Relaxed structures from a DFT study of C on Si's site at the C core of the basal 90° Shockley partial in SiC (P63mc)

They can include metastable forms and reference structures, such as a clean host or a free molecule. Learned potentials proposed many of the starting structures, and made any amorphous part.

The defect in the dipole's cell (C449Si447, charge +2, net moment 2 μB), relaxed in r2SCAN:
896
Lattice="19.5527 -20.1928 -1.5565 17.7566 20.1928 1.5522 0 0 12.3107" pbc="T T T"
C 8.89 -5.491 -0.065
C 17.577 -17.964 -0.012
Si 19.37 -17.34 -0.008
C 19.454 -15.449 -0.008
Si 15.94 -14.791 -0.01
Si 21.243 -14.823 -0.008
C 15.969 -12.903 -0.01
C 21.283 -12.922 -0.01
Si 14.206 -12.271 -0.011
Si 19.512 -12.287 -0.01
Si 24.855 -12.319 -0.015
C 14.204 -10.398 -0.012
C 19.52 -10.395 -0.01
C 24.867 -10.407 -0.011
Si 12.429 -9.786 -0.014
Si 17.742 -9.763 -0.01
Si 23.085 -9.76 -0.009
Si 28.433 -9.77 -0.012
C 12.41 -7.911 -0.019
C 17.719 -7.87 -0.009
C 23.076 -7.848 -0.008
C 28.442 -7.839 -0.007
Si 8.883 -7.346 -0.036
Si 14.169 -7.278 -0.01
Si 19.489 -7.241 -0.008
Si 24.857 -7.205 -0.007
Si 30.234 -7.213 -0.015
C 14.123 -5.397 -0.004
C 19.434 -5.349 -0.006
C 24.829 -5.29 -0.002
C 30.26 -5.292 -0.019
Si 10.645 -4.883 -0.02
Si 5.414 -4.802 -0.022
Si 15.868 -4.743 -0.004
Si 21.199 -4.708 -0.007
Si 32.081 -4.694 -0.011
Si 26.618 -4.627 0.03
C 10.659 -3.046 -0.017
C 5.505 -2.908 -0.016
C 15.756 -2.848 0.005
C 21.082 -2.811 -0.01
C 32.161 -2.786 -0.016
Si 3.796 -2.237 0.01
Si 13.966 -2.244 0.006
Si 19.26 -2.197 -0.004
Si 24.646 -2.125 0.012
Si 30.375 -2.116 -0.028
C 13.694 -0.356 0.045
C 19.048 -0.311 0
C 36.008 -0.303 -0.004
C 26.565 -2.688 0.087
C 4.068 -0.346 0.069
Si 5.949 0.237 0.113
Si 11.868 0.262 0.081
Si 27.182 0.545 0.353
C 8.1 -2.985 1.358
Si 25.067 0.537 1.419
C 20.232 -17.98 1.534
C 22.12 -15.467 1.532
C 16.805 -15.431 1.528
Si 23.919 -14.853 1.527
Si 18.585 -14.806 1.529
C 13.325 -12.88 1.528
C 18.623 -12.911 1.529
C 23.954 -12.944 1.525
Si 16.856 -12.279 1.528
Si 22.178 -12.297 1.529
C 11.548 -10.405 1.526
C 16.859 -10.395 1.528
C 22.191 -10.397 1.529
C 27.54 -10.419 1.526
Si 9.772 -9.802 1.522
Si 15.084 -9.773 1.527
Si 20.408 -9.762 1.53
Si 25.761 -9.762 1.528
C 9.764 -7.936 1.51
C 15.061 -7.889 1.526
C 20.391 -7.862 1.53
C 25.762 -7.838 1.532
Si 11.528 -7.322 1.525
Si 16.823 -7.253 1.529
Si 22.167 -7.229 1.531
Si 27.548 -7.196 1.536
C 11.503 -5.459 1.528
C 6.267 -5.439 1.512
C 16.768 -5.366 1.532
C 22.117 -5.332 1.532
C 27.556 -5.273 1.547
Si 8.038 -4.855 1.454
Si 13.226 -4.773 1.529
Si 18.523 -4.724 1.532
Si 23.89 -4.681 1.534
Si 29.383 -4.664 1.533
C 2.893 -2.867 1.538
C 13.124 -2.861 1.542
C 18.404 -2.829 1.535
C 23.776 -2.783 1.535
C 29.451 -2.762 1.533
Si 6.399 -2.326 1.524
Si 11.328 -2.284 1.53
Si 16.599 -2.212 1.541
Si 21.936 -2.177 1.533
Si 33.115 -2.177 1.528
C 21.694 -0.293 1.53
C 33.352 -0.282 1.506
Si 19.889 0.331 1.54
Si 35.161 0.339 1.527
Si 29.928 0.402 1.519
C 9.054 1.854 1.503
C 19.726 2.222 1.542
Si 10.783 2.721 1.526
Si 16.155 2.825 1.546
Si 21.468 2.87 1.541
Si 31.86 2.899 1.544
C 10.678 4.623 1.538
C 5.252 4.688 1.541
C 16.069 4.714 1.544
C 21.397 4.752 1.545
C 31.921 4.782 1.543
Si 7.061 5.285 1.519
Si 12.47 5.304 1.543
Si 17.84 5.358 1.543
Si 28.427 5.464 1.548
C 7.081 7.209 1.532
C 12.441 7.215 1.544
C 17.8 7.252 1.544
C 23.12 7.286 1.546
C 28.426 7.326 1.542
Si 10.655 7.845 1.541
Si 16.015 7.872 1.544
Si 21.343 7.892 1.544
Si 26.651 7.921 1.547
C 10.658 9.764 1.544
C 16.008 9.766 1.545
C 21.331 9.77 1.542
C 26.644 9.782 1.537
Si 14.231 10.401 1.545
Si 19.56 10.4 1.543
Si 24.868 10.389 1.539
C 14.252 12.308 1.548
C 19.575 12.291 1.544
C 24.867 12.258 1.533
Si 16.042 12.929 1.547
Si 21.35 12.904 1.541
C 16.096 14.825 1.549
C 21.395 14.788 1.542
Si 17.893 15.45 1.549
Si 27.657 -2.105 1.601
C 1.35 -0.316 1.55
C 10.841 -0.284 1.608
C 16.367 -0.326 1.556
Si 3.159 0.303 1.564
Si 14.538 0.293 1.576
C 3.357 2.193 1.553
C 14.379 2.183 1.551
C 30.083 2.29 1.556
C 24.915 2.384 1.552
Si 5.181 2.794 1.551
Si 26.664 2.999 1.598
C 26.666 4.849 1.572
Si 23.147 5.409 1.55
C 18.005 17.348 1.555
Si 16.256 17.993 1.552
C 28.153 -0.243 1.717
C 9.395 0.35 1.73
C 6.809 -0.469 1.755
C 8.371 -0.436 2.425
Si 8.837 -2.333 2.904
Si 8.882 -7.333 3.043
C 8.88 -5.466 3.016
Si 24.681 -2.127 3.045
C 30.799 -0.251 3.018
C 24.409 -0.24 3.003
Si 7.922 2.699 3.015
C 7.962 4.615 3.033
C 17.574 -17.964 3.067
Si 19.367 -17.339 3.07
C 19.452 -15.448 3.069
Si 15.95 -14.779 3.068
Si 21.241 -14.822 3.07
C 15.976 -12.896 3.068
C 21.282 -12.921 3.068
Si 14.209 -12.273 3.068
Si 19.511 -12.287 3.068
Si 24.855 -12.317 3.062
C 14.206 -10.401 3.066
C 19.52 -10.395 3.068
C 24.867 -10.405 3.067
Si 12.432 -9.791 3.063
Si 17.741 -9.765 3.067
Si 23.084 -9.76 3.068
Si 28.433 -9.767 3.067
C 12.417 -7.922 3.058
C 17.718 -7.871 3.068
C 23.076 -7.848 3.07
C 28.441 -7.837 3.076
Si 14.171 -7.278 3.061
Si 19.488 -7.241 3.069
Si 24.858 -7.205 3.07
Si 30.234 -7.212 3.077
C 14.126 -5.395 3.06
C 19.432 -5.35 3.071
C 24.831 -5.292 3.07
C 30.261 -5.293 3.085
Si 5.414 -4.807 3.058
Si 10.621 -4.833 3.051
Si 15.869 -4.742 3.069
Si 21.197 -4.71 3.071
Si 32.087 -4.701 3.075
Si 26.62 -4.63 3.075
C 5.508 -2.923 3.061
C 10.579 -2.934 3.068
C 15.755 -2.846 3.074
C 21.078 -2.815 3.071
C 32.178 -2.802 3.079
C 26.571 -2.692 3.076
Si 3.79 -2.245 3.075
Si 13.961 -2.243 3.082
Si 19.258 -2.198 3.073
Si 30.407 -2.122 3.071
C 13.643 -0.362 3.121
C 3.99 -0.347 3.103
C 19.04 -0.313 3.071
C 36.001 -0.302 3.075
Si 0.506 0.322 3.092
Si 5.782 0.251 3.139
Si 17.235 0.315 3.081
Si 22.547 0.363 3.05
Si 32.56 0.367 3.056
C 6.065 2.135 3.08
C 11.678 2.131 3.106
C 17.07 2.207 3.082
C 22.356 2.248 3.081
C 32.707 2.257 3.078
C 27.527 2.376 3.145
Si 2.487 2.832 3.094
Si 13.466 2.791 3.098
Si 18.826 2.846 3.079
Si 24.07 2.935 3.102
Si 34.486 2.874 3.078
Si 29.279 3.003 3.09
C 13.38 4.683 3.085
C 18.743 4.732 3.081
C 24.032 4.803 3.099
C 29.299 4.852 3.082
Si 9.762 5.268 3.072
Si 15.161 5.339 3.084
Si 20.501 5.378 3.083
Si 31.071 5.44 3.082
Si 25.782 5.45 3.105
C 9.759 7.195 3.079
C 15.124 7.24 3.083
C 20.465 7.265 3.082
C 25.771 7.315 3.089
Si 7.98 7.853 3.074
Si 13.334 7.858 3.083
Si 18.685 7.882 3.082
Si 23.995 7.909 3.085
Si 29.311 7.924 3.082
C 13.332 9.764 3.084
C 18.674 9.768 3.082
C 23.985 9.775 3.079
Si 11.554 10.414 3.083
Si 16.9 10.401 3.083
Si 22.213 10.397 3.08
C 11.569 12.339 3.086
C 16.921 12.299 3.085
C 22.222 12.279 3.079
Si 13.367 12.948 3.085
Si 18.702 12.92 3.084
Si 23.995 12.878 3.071
C 18.756 14.811 3.086
C 13.411 14.85 3.086
Si 20.541 15.431 3.082
Si 15.222 15.466 3.087
C 15.326 17.366 3.089
Si 18.913 17.98 3.093
Si 11.771 0.249 3.205
Si 27.863 0.569 3.43
Si 8.349 0.237 4.367
Si 8.023 -4.855 4.55
C 8.064 -2.981 4.485
Si 29.981 0.542 4.489
C 8.8 2.082 4.532
C 20.23 -17.978 4.608
Si 22.036 -17.359 4.614
C 22.12 -15.465 4.607
C 16.804 -15.433 4.607
Si 18.585 -14.808 4.609
Si 23.918 -14.849 4.604
C 13.322 -12.886 4.607
C 18.623 -12.912 4.608
C 23.954 -12.941 4.603
Si 16.857 -12.278 4.608
Si 22.178 -12.296 4.606
C 11.549 -10.406 4.602
C 16.859 -10.395 4.607
C 22.191 -10.396 4.607
C 27.538 -10.417 4.603
Si 9.773 -9.803 4.597
Si 15.084 -9.771 4.604
Si 20.409 -9.761 4.607
Si 25.76 -9.759 4.606
C 9.765 -7.938 4.581
C 15.06 -7.886 4.602
C 20.392 -7.86 4.608
C 25.76 -7.835 4.61
Si 11.529 -7.321 4.589
Si 16.823 -7.254 4.606
Si 22.169 -7.225 4.608
Si 27.543 -7.187 4.615
C 6.261 -5.45 4.591
C 11.508 -5.455 4.582
C 16.768 -5.367 4.607
C 22.124 -5.326 4.609
C 27.534 -5.249 4.626
Si 13.248 -4.795 4.604
Si 18.523 -4.725 4.609
Si 23.902 -4.674 4.608
Si 29.338 -4.614 4.61
C 2.895 -2.862 4.615
C 13.181 -2.913 4.615
C 18.405 -2.831 4.611
C 23.809 -2.768 4.6
C 29.335 -2.635 4.606
Si 11.421 -2.362 4.633
Si 6.376 -2.297 4.603
Si 16.603 -2.216 4.613
Si 21.948 -2.176 4.603
Si 33.127 -2.178 4.609
C 1.362 -0.316 4.637
C 16.387 -0.329 4.615
C 21.697 -0.293 4.583
C 33.356 -0.283 4.606
Si 14.574 0.292 4.632
Si 19.888 0.331 4.602
Si 35.16 0.339 4.616
Si 25.114 0.393 4.595
C 3.367 2.188 4.636
C 14.402 2.183 4.625
C 19.722 2.222 4.617
C 24.959 2.286 4.631
C 30.137 2.388 4.622
Si 10.694 2.701 4.615
Si 5.194 2.787 4.639
Si 16.166 2.828 4.622
Si 21.462 2.869 4.617
Si 31.893 2.94 4.619
C 10.658 4.622 4.62
C 5.256 4.686 4.623
C 16.074 4.715 4.621
C 21.395 4.753 4.621
C 26.663 4.836 4.647
C 31.939 4.809 4.62
Si 7.062 5.287 4.6
Si 12.458 5.3 4.621
Si 17.843 5.36 4.621
Si 23.141 5.42 4.627
Si 28.426 5.453 4.63
C 7.082 7.212 4.608
C 12.437 7.215 4.622
C 17.801 7.254 4.621
C 23.117 7.293 4.623
C 28.426 7.319 4.623
Si 10.654 7.851 4.618
Si 16.016 7.873 4.621
Si 21.341 7.895 4.621
Si 26.652 7.92 4.625
C 10.658 9.767 4.621
C 16.009 9.767 4.622
C 21.33 9.772 4.619
C 26.644 9.78 4.615
Si 14.231 10.403 4.622
Si 19.559 10.4 4.621
Si 24.869 10.391 4.616
C 14.252 12.311 4.624
C 19.574 12.291 4.621
C 24.869 12.263 4.61
Si 16.042 12.93 4.623
Si 21.349 12.903 4.619
C 16.096 14.826 4.625
C 21.394 14.787 4.618
Si 17.893 15.452 4.625
C 18.004 17.351 4.63
Si 16.253 17.994 4.629
Si 27.384 -2.076 4.668
C 6.608 -0.399 4.676
Si 3.182 0.299 4.661
Si 26.667 2.98 4.672
C 11.018 -0.529 4.84
C 26.894 -0.236 4.781
C 9.496 -0.556 5.532
Si 8.976 -2.386 5.977
C 17.578 -17.965 6.143
Si 19.371 -17.341 6.149
C 19.455 -15.449 6.148
Si 15.94 -14.792 6.145
Si 21.244 -14.824 6.148
C 15.97 -12.903 6.145
C 21.284 -12.922 6.146
Si 14.206 -12.271 6.144
Si 19.512 -12.287 6.146
Si 24.853 -12.314 6.142
C 14.204 -10.398 6.142
C 19.521 -10.395 6.146
C 24.866 -10.403 6.145
Si 12.43 -9.787 6.141
Si 17.742 -9.764 6.145
Si 23.083 -9.759 6.146
Si 28.432 -9.769 6.144
C 12.412 -7.913 6.135
C 17.719 -7.871 6.145
C 23.075 -7.847 6.148
C 28.441 -7.838 6.149
Si 8.882 -7.347 6.117
Si 14.171 -7.281 6.142
Si 19.489 -7.241 6.146
Si 24.857 -7.204 6.149
Si 30.234 -7.212 6.141
C 8.889 -5.494 6.087
C 14.13 -5.403 6.145
C 19.434 -5.35 6.147
C 30.26 -5.292 6.136
Si 10.645 -4.886 6.135
Si 5.408 -4.812 6.129
Si 15.875 -4.747 6.149
Si 21.199 -4.708 6.147
Si 32.081 -4.694 6.145
C 10.654 -3.053 6.146
C 5.49 -2.925 6.127
C 21.084 -2.811 6.144
C 32.162 -2.786 6.14
Si 19.262 -2.198 6.148
Si 30.375 -2.116 6.128
C 19.051 -0.312 6.149
C 24.249 -0.261 6.106
C 30.642 -0.221 6.082
Si 22.489 0.356 6.133
Si 32.503 0.374 6.127
C 11.694 2.124 6.147
Si 7.948 2.732 6.116
C 7.96 4.644 6.138
Si 23.993 12.873 6.15
C 24.828 -5.289 6.153
Si 26.617 -4.627 6.186
C 15.774 -2.855 6.156
C 26.564 -2.688 6.243
Si 13.992 -2.253 6.159
Si 3.788 -2.238 6.16
Si 24.645 -2.125 6.168
C 13.783 -0.364 6.181
C 4.056 -0.345 6.217
C 36.008 -0.303 6.15
Si 11.996 0.233 6.228
Si 0.5 0.323 6.166
Si 17.235 0.313 6.16
C 6.099 2.14 6.189
C 17.07 2.205 6.162
C 22.348 2.248 6.153
C 32.698 2.257 6.156
C 27.515 2.356 6.223
Si 13.473 2.8 6.156
Si 18.827 2.844 6.159
Si 24.065 2.938 6.153
Si 34.483 2.871 6.159
Si 29.27 2.955 6.176
C 13.386 4.69 6.159
C 18.743 4.73 6.16
C 24.03 4.804 6.159
C 29.293 4.823 6.168
Si 9.762 5.286 6.153
Si 15.165 5.342 6.159
Si 20.502 5.376 6.161
Si 25.782 5.448 6.179
Si 31.064 5.43 6.16
C 9.76 7.208 6.157
C 15.126 7.242 6.159
C 20.465 7.265 6.16
C 25.77 7.313 6.166
Si 7.979 7.858 6.153
Si 13.337 7.861 6.159
Si 18.685 7.881 6.16
Si 23.994 7.908 6.162
Si 29.311 7.925 6.159
C 13.335 9.765 6.16
C 18.674 9.768 6.16
C 23.985 9.775 6.156
Si 11.556 10.411 6.161
Si 16.9 10.401 6.161
Si 22.212 10.395 6.158
C 11.574 12.329 6.165
C 16.92 12.3 6.162
C 22.22 12.276 6.156
Si 13.37 12.946 6.165
Si 18.701 12.92 6.161
C 13.417 14.847 6.168
C 18.755 14.812 6.162
Si 20.541 15.432 6.16
Si 15.225 15.465 6.166
C 15.333 17.365 6.169
Si 18.914 17.98 6.171
Si 5.923 0.245 6.272
Si 27.182 0.545 6.509
Si 9.414 0.212 7.351
C 8.07 -3.025 7.514
Si 8.028 -4.874 7.609
Si 25.066 0.537 7.574
C 8.977 2.1 7.58
C 20.233 -17.981 7.691
C 22.122 -15.468 7.69
C 16.806 -15.431 7.684
Si 23.923 -14.855 7.685
Si 18.585 -14.806 7.685
C 13.325 -12.88 7.684
C 18.623 -12.912 7.684
C 23.956 -12.945 7.684
Si 16.857 -12.279 7.683
Si 22.179 -12.297 7.685
C 11.549 -10.406 7.681
C 16.86 -10.396 7.683
C 22.191 -10.397 7.685
C 27.539 -10.419 7.684
Si 9.772 -9.803 7.677
Si 15.085 -9.774 7.682
Si 20.408 -9.762 7.685
Si 25.76 -9.762 7.684
C 9.764 -7.937 7.663
C 15.063 -7.891 7.68
C 20.39 -7.862 7.686
C 25.761 -7.838 7.687
Si 11.53 -7.324 7.679
Si 16.824 -7.256 7.684
Si 22.166 -7.229 7.687
Si 27.548 -7.196 7.692
C 6.257 -5.452 7.667
C 11.51 -5.462 7.682
C 16.772 -5.369 7.686
C 22.117 -5.332 7.688
C 27.556 -5.273 7.702
Si 13.243 -4.788 7.684
Si 18.526 -4.726 7.687
Si 23.89 -4.681 7.69
Si 29.383 -4.664 7.689
C 2.89 -2.869 7.693
C 13.17 -2.895 7.695
C 18.413 -2.832 7.689
C 23.775 -2.783 7.691
C 29.451 -2.762 7.689
Si 6.367 -2.362 7.671
Si 11.4 -2.314 7.68
Si 16.614 -2.216 7.695
Si 21.935 -2.178 7.689
Si 33.116 -2.177 7.684
C 11.156 -0.423 7.743
C 1.346 -0.317 7.705
C 16.396 -0.33 7.71
C 21.691 -0.293 7.686
C 33.353 -0.282 7.661
Si 3.152 0.302 7.72
Si 14.584 0.289 7.732
Si 19.886 0.33 7.696
Si 35.163 0.338 7.683
Si 29.929 0.402 7.674
C 3.355 2.192 7.709
C 14.388 2.18 7.705
C 19.725 2.221 7.698
C 30.083 2.29 7.712
C 24.915 2.384 7.707
Si 5.181 2.796 7.706
Si 10.761 2.764 7.675
Si 16.159 2.826 7.701
Si 21.468 2.869 7.696
Si 31.86 2.899 7.699
C 5.251 4.693 7.698
C 10.693 4.662 7.691
C 16.071 4.714 7.699
C 21.397 4.751 7.7
C 26.666 4.849 7.727
C 31.921 4.782 7.699
Si 7.056 5.305 7.677
Si 12.475 5.32 7.697
Si 17.841 5.359 7.699
Si 23.146 5.408 7.706
Si 28.427 5.464 7.703
C 7.079 7.223 7.691
C 12.446 7.227 7.698
C 17.8 7.253 7.699
C 23.12 7.286 7.701
C 28.426 7.326 7.698
Si 10.657 7.853 7.697
Si 16.016 7.872 7.699
Si 21.343 7.891 7.699
Si 26.651 7.921 7.702
C 10.658 9.769 7.7
C 16.008 9.766 7.7
C 21.33 9.769 7.697
C 26.644 9.781 7.692
Si 14.231 10.402 7.701
Si 19.559 10.399 7.698
Si 24.868 10.388 7.693
C 14.252 12.309 7.703
C 19.573 12.289 7.699
C 24.866 12.257 7.687
Si 16.042 12.93 7.702
Si 21.348 12.901 7.696
C 16.096 14.825 7.704
C 21.39 14.784 7.695
Si 17.893 15.45 7.703
C 18.006 17.348 7.708
Si 16.256 17.993 7.707
Si 27.657 -2.105 7.757
Si 26.663 2.999 7.754
C 6.724 -0.522 7.883
C 28.153 -0.243 7.873
C 8.23 -0.518 8.557
Si 8.807 -2.344 9.058
Si 7.945 2.715 9.141
C 17.574 -17.964 9.222
Si 19.368 -17.34 9.226
C 19.453 -15.448 9.225
Si 15.95 -14.779 9.224
Si 21.241 -14.823 9.225
C 15.976 -12.896 9.223
C 21.282 -12.922 9.223
Si 14.209 -12.273 9.224
Si 19.511 -12.287 9.224
Si 24.859 -12.324 9.221
C 14.206 -10.401 9.222
C 19.52 -10.395 9.224
C 24.87 -10.409 9.223
Si 12.432 -9.791 9.219
Si 17.741 -9.765 9.223
Si 23.086 -9.762 9.224
Si 28.433 -9.769 9.224
C 12.417 -7.922 9.214
C 17.718 -7.872 9.224
C 23.076 -7.849 9.225
C 28.442 -7.838 9.232
Si 8.882 -7.338 9.198
Si 14.174 -7.284 9.217
Si 19.488 -7.242 9.225
Si 24.858 -7.206 9.226
Si 30.234 -7.213 9.233
C 8.878 -5.477 9.171
C 14.134 -5.406 9.217
C 19.432 -5.351 9.228
C 24.831 -5.293 9.226
C 30.261 -5.293 9.24
Si 5.409 -4.817 9.216
Si 10.617 -4.832 9.199
Si 15.875 -4.746 9.225
Si 21.197 -4.71 9.227
Si 32.087 -4.701 9.23
Si 26.62 -4.63 9.231
C 5.496 -2.938 9.222
C 10.575 -2.938 9.205
C 15.774 -2.851 9.231
C 21.078 -2.815 9.228
C 32.179 -2.802 9.235
C 26.571 -2.692 9.231
Si 3.784 -2.249 9.233
Si 13.99 -2.248 9.234
Si 19.259 -2.2 9.232
Si 24.68 -2.127 9.2
Si 30.407 -2.122 9.226
C 19.041 -0.314 9.233
C 30.8 -0.251 9.173
C 36.001 -0.302 9.232
C 24.407 -0.241 9.158
Si 0.506 0.322 9.249
Si 17.237 0.313 9.247
Si 22.545 0.362 9.206
Si 32.56 0.367 9.211
C 6.075 2.124 9.228
C 11.673 2.119 9.239
C 17.071 2.205 9.239
C 22.355 2.248 9.237
C 32.707 2.257 9.233
Si 13.462 2.789 9.244
Si 18.826 2.846 9.235
Si 34.487 2.874 9.233
Si 29.279 3.003 9.245
C 7.961 4.63 9.195
C 13.382 4.683 9.237
C 18.742 4.731 9.237
C 29.299 4.852 9.238
Si 9.764 5.279 9.225
Si 15.162 5.339 9.239
Si 20.501 5.377 9.238
Si 31.071 5.44 9.237
C 9.761 7.203 9.234
C 15.125 7.24 9.239
C 20.465 7.265 9.238
C 25.771 7.315 9.245
Si 7.98 7.852 9.235
Si 13.336 7.861 9.239
Si 18.685 7.881 9.238
Si 23.994 7.908 9.24
Si 29.311 7.924 9.237
C 13.333 9.766 9.241
C 18.674 9.767 9.237
C 23.984 9.774 9.234
Si 11.554 10.415 9.24
Si 16.9 10.4 9.239
Si 22.212 10.394 9.235
C 11.569 12.339 9.243
C 16.92 12.299 9.24
C 22.218 12.274 9.234
Si 13.367 12.948 9.241
Si 18.701 12.919 9.239
Si 23.99 12.871 9.227
C 18.754 14.81 9.241
C 13.411 14.85 9.242
Si 20.539 15.428 9.237
Si 15.223 15.466 9.243
C 15.327 17.366 9.244
Si 18.911 17.979 9.248
C 3.971 -0.351 9.265
C 13.716 -0.364 9.283
Si 5.76 0.233 9.291
Si 11.867 0.221 9.309
C 27.527 2.376 9.3
Si 2.49 2.83 9.252
Si 24.069 2.934 9.257
C 24.032 4.803 9.255
Si 25.782 5.45 9.261
Si 27.863 0.569 9.585
Si 8.331 0.205 10.344
C 8.055 -3.006 10.643
Si 29.982 0.542 10.644
C 9.765 -7.938 10.738
Si 11.528 -7.319 10.744
C 11.507 -5.45 10.736
Si 8.022 -4.867 10.707
C 21.697 -0.293 10.741
C 8.813 2.049 10.678
Si 10.693 2.688 10.748
C 20.231 -17.978 10.764
Si 22.038 -17.359 10.768
C 22.12 -15.466 10.763
C 16.804 -15.433 10.763
Si 23.92 -14.854 10.758
Si 18.584 -14.807 10.764
C 13.322 -12.886 10.763
C 18.622 -12.912 10.763
C 23.954 -12.946 10.758
Si 16.856 -12.278 10.763
Si 22.178 -12.298 10.761
C 11.549 -10.406 10.758
C 16.859 -10.395 10.763
C 22.192 -10.398 10.763
C 27.54 -10.422 10.76
Si 9.773 -9.803 10.753
Si 15.084 -9.771 10.761
Si 20.409 -9.762 10.763
Si 25.762 -9.763 10.762
C 15.06 -7.886 10.761
C 20.392 -7.86 10.764
C 25.761 -7.837 10.765
Si 16.822 -7.253 10.763
Si 22.169 -7.226 10.764
Si 27.544 -7.188 10.77
C 6.258 -5.455 10.75
C 16.767 -5.367 10.767
C 22.124 -5.327 10.765
C 27.533 -5.25 10.781
Si 13.254 -4.802 10.756
Si 18.523 -4.725 10.767
Si 23.902 -4.674 10.764
Si 29.338 -4.614 10.766
C 2.896 -2.863 10.776
C 13.199 -2.925 10.762
C 18.404 -2.831 10.771
C 23.809 -2.768 10.756
C 29.335 -2.635 10.761
Si 11.445 -2.392 10.765
Si 6.378 -2.3 10.755
Si 16.602 -2.215 10.776
Si 21.947 -2.176 10.76
Si 33.127 -2.178 10.765
Si 27.384 -2.076 10.824
C 6.615 -0.408 10.831
C 1.362 -0.317 10.798
C 16.381 -0.329 10.79
C 33.356 -0.283 10.762
Si 3.182 0.296 10.823
Si 14.564 0.292 10.806
Si 19.888 0.33 10.762
Si 35.16 0.339 10.773
Si 25.115 0.393 10.75
C 3.374 2.185 10.795
C 14.398 2.182 10.78
C 19.721 2.221 10.774
C 24.959 2.287 10.786
C 30.137 2.388 10.777
Si 5.208 2.776 10.788
Si 16.164 2.827 10.777
Si 21.462 2.869 10.773
Si 31.893 2.94 10.774
Si 26.667 2.98 10.827
C 10.659 4.614 10.766
C 5.262 4.675 10.781
C 16.073 4.715 10.777
C 21.395 4.753 10.777
C 26.663 4.836 10.802
C 31.939 4.809 10.775
Si 7.074 5.261 10.764
Si 12.457 5.296 10.773
Si 17.842 5.359 10.776
Si 23.141 5.42 10.782
Si 28.426 5.453 10.786
C 7.087 7.196 10.774
C 12.437 7.213 10.775
C 17.801 7.253 10.777
C 23.117 7.293 10.779
C 28.426 7.319 10.778
Si 10.654 7.847 10.775
Si 16.016 7.872 10.777
Si 21.34 7.894 10.777
Si 26.652 7.92 10.781
C 10.658 9.765 10.778
C 16.009 9.766 10.778
C 21.329 9.77 10.775
C 26.644 9.78 10.77
Si 14.231 10.403 10.779
Si 19.558 10.399 10.776
Si 24.868 10.389 10.771
C 14.252 12.31 10.78
C 19.572 12.289 10.777
C 24.867 12.26 10.765
Si 16.042 12.93 10.779
Si 21.347 12.9 10.774
C 16.096 14.826 10.781
C 21.389 14.782 10.775
Si 17.893 15.451 10.781
C 18.006 17.351 10.787
Si 16.254 17.994 10.785
C 11.051 -0.555 10.907
C 26.894 -0.236 10.936
C 9.596 -0.72 11.242
Si 8.996 -2.36 12.095
C 30.641 -0.221 12.237
C 24.251 -0.261 12.262
Si 0.5 0.324 12.324
Si 17.23 0.314 12.324
Si 22.491 0.357 12.289
Si 32.502 0.374 12.282
C 11.689 2.134 12.286
C 17.068 2.206 12.319
C 22.348 2.248 12.309
C 32.697 2.257 12.311
Si 7.966 2.628 12.274
Si 13.471 2.797 12.306
Si 18.826 2.844 12.315
Si 24.066 2.938 12.308
Si 34.483 2.871 12.314
Si 29.27 2.955 12.331
C 7.982 4.574 12.316
C 13.382 4.686 12.313
C 18.742 4.731 12.316
C 24.03 4.804 12.314
C 29.293 4.823 12.323
Si 9.766 5.261 12.307
Si 15.163 5.34 12.314
Si 20.501 5.376 12.316
Si 25.783 5.448 12.334
Si 31.064 5.43 12.316
C 9.76 7.191 12.313
C 15.125 7.24 12.315
C 20.465 7.264 12.316
C 25.771 7.313 12.321
Si 7.982 7.85 12.31
Si 13.335 7.856 12.314
Si 18.685 7.881 12.316
Si 23.994 7.908 12.318
Si 29.311 7.925 12.315
C 13.334 9.761 12.316
C 18.674 9.768 12.316
C 23.985 9.775 12.312
Si 11.556 10.408 12.317
Si 16.9 10.4 12.317
Si 22.212 10.394 12.313
C 11.574 12.327 12.32
C 16.92 12.299 12.318
C 22.218 12.274 12.312
Si 13.37 12.945 12.321
Si 18.701 12.92 12.317
Si 23.991 12.87 12.306
C 13.417 14.847 12.323
C 18.755 14.811 12.319
Si 20.541 15.431 12.317
Si 15.226 15.464 12.321
C 15.334 17.365 12.324
Si 18.915 17.979 12.33
C 6.11 2.122 12.352
C 27.515 2.356 12.378
